Simulation summary

compound	symmetry	system	functional	remark	result	experiment
triclinic BiNbO4	-	Mo_Nb (site 2 of 2), substitution level 1/4	DFT (PBEsol)	-	energy of substitution 3.0 eV	-
Al3PSb2	Pm	neutral V_Sb (site 1 of 4), vs. pure elements, 48 atoms/cell	MACE-MPA-0 (machine-learned potential)	-	defect formation enthalpy ΔHf 2.2 eV	-
Sr4Sn2PO7	Cmm2	distant pair	SCAN0	doubtful: it includes the strain energy of another functional's geometry	pair interaction energy (negative = attractive) -0.943 eV	-
Ca2CdSb2	Pnma	(010) surface plane, t_film = 6.9 Å	DFT (PBEsol)	-	⟨dNN⟩ 2.921 Å; film thickness t from the outermost nuclear positions 5.402 Å; minimum interatomic distance 2.768 Å	-
WIrRh	P21/m	(010) surface plane, t_film = 8.7 Å	mBEEF	doubtful: it includes the strain energy of another functional's geometry	γ_surf 2.7 J/m²	-
Sr2TeSe5	Cmm2	-	mTASK	-	orientationally averaged effective hole mass (harmonic average) 0.796 m0; median ħω of optical transitions 4.890 eV	-
Na2ReI6	P-31m	-	DFT (PBEsol)	not the ground state; doubtful	orientationally averaged effective hole mass (harmonic average) 1.264 m0	-
Cd2ZnTe3	P1	Al substituting for Zn (site 2 of 2), 1 in 4	DFT (PBEsol)	-	energy of substitution 0.9 eV	-
Ca3Ir2Si4	C2/m	Ta_Ca (8-fold site), substitution level 1/9	DFT (r2SCAN)	-	electronic DOS in a window of about ±0.4 eV centered on the Fermi energy 0.396 states/eV per atom	-
Zr2NbPd	P4/mmm	(110) surface plane, t_film = 4.7 Å	HISS	doubtful: it includes the strain energy of another functional's geometry	γ_surf 1.8 J/m²	-
SrCa5O6	C2/m	-	vdW-DF-cx	-	orientationally averaged effective hole mass (harmonic average) 0.829 m0	-
V3Te	Pm-3n	Fe substituting for V, 1 in 24	DFT (PBEsol)	-	energy of substitution 0.9 eV	-
zinc-blende ZnS	F-43m	-	TM	-	calculated largest gap near EF 2.186 eV; calculated HOMO-LUMO gap 2.186 eV	band gap = 3.68 eV (zinc blende, direct, bulk)
In3NAsSb	Imm2	-	r2SCAN+SOC	-	electronic DOS in a window of about ±0.4 eV centered on the Fermi energy 0.165 states/eV per atom	-
Ru2Cl5I	Amm2	Mn_Ru, substitution level 1/8	DFT (r2SCAN)	doubtful	M_tot per cell 1.564 μB	-
MnAu6Ag2	C2/m	-	SOGGA	doubtful: it includes the strain energy of another functional's geometry	heat of formation -0.1 eV/atom	-